| compound | symmetry | case | theory | remark | result |
|---|---|---|---|---|---|
| GaAlN2 | P3m1 | (11-20) surface, 4.8 Å film | GGA-PBE | - | avg. NN distance r_NN 1.853 angstrom; z_max − z_min of the slab's atomic positions 3.271 angstrom; shortest interatomic distance 1.808 angstrom |
| VWSi4 | C2/m | (100)-oriented surface, d_slab = 3.9 Å | GGA-PBE | - | avg. NN distance r_NN 2.490 angstrom; z_max − z_min of the slab's atomic positions 2.452 angstrom; shortest interatomic distance 2.451 angstrom |
| GeSiN2O | Cm | (010)-oriented surface, d_slab = 6.0 Å | GGA-PBEsol | - | avg. NN distance r_NN 1.684 angstrom; z_max − z_min of the slab's atomic positions 5.583 angstrom; shortest interatomic distance 1.629 angstrom |
| SrAgCuSi | R3m | (11-20)-oriented surface, d_slab = 8.4 Å | DFT-LDA | - | avg. NN distance r_NN 2.565 angstrom; z_max − z_min of the slab's atomic positions 6.609 angstrom; shortest interatomic distance 2.324 angstrom |
| ordered In0.75Ga0.25N | R3m | (11-20)-oriented surface, d_slab = 5.2 Å | GGA-PBEsol | - | avg. NN distance r_NN 2.009 angstrom; z_max − z_min of the slab's atomic positions 3.690 angstrom; shortest interatomic distance 1.848 angstrom |
| tetragonal FeTe | - | ultrathin sheet, 1L nanosheet | PBE+D3(BJ) | - | avg. NN distance r_NN 2.549 angstrom; geometric thickness (center to center of the outermost atoms) 3.694 angstrom; a-axis lattice constant 3.575 angstrom |
| CuGaS2 | P3m1 | (11-20)-oriented surface, d_slab = 7.5 Å | GGA-PBEsol | doubtful | avg. NN distance r_NN 2.233 angstrom; shortest interatomic distance 2.151 angstrom |
| Ta2PdSe6 | C2/m | ultrathin sheet, 2-layer | r²SCAN+D3(BJ) | - | avg. NN distance r_NN 2.527 angstrom; geometric thickness (center to center of the outermost atoms) 10.09 angstrom; average interlayer distance d 6.233 angstrom |
| ZrO2 | - | (100) slab, thickness of about 9 Å, with substitution of the outermost Zr by Hf | GGA-PBE | - | avg. NN distance r_NN 2.058 angstrom; geometric thickness (center to center of the outermost atoms) 7.373 angstrom; distance from a substituted site to the nearest host atom in the film 2.012 angstrom |
| TiNiS2 | Imm2 | (010)-oriented surface, d_slab = 11.2 Å | GGA-PBEsol | - | avg. NN distance r_NN 2.257 angstrom; z_max − z_min of the slab's atomic positions 12.01 angstrom; shortest interatomic distance 2.178 angstrom |
| ScInO3 | R-3 | (10-11)-oriented surface, d_slab = 13.2 Å | DFT-LDA | - | avg. NN distance r_NN 2.018 angstrom; z_max − z_min of the slab's atomic positions 12.56 angstrom; shortest interatomic distance 1.925 angstrom |
| LiGaO2 | I41/amd | (001)-oriented surface, d_slab = 4.3 Å | GGA-PBEsol | - | avg. NN distance r_NN 1.991 angstrom; z_max − z_min of the slab's atomic positions 2.486 angstrom; shortest interatomic distance 1.953 angstrom |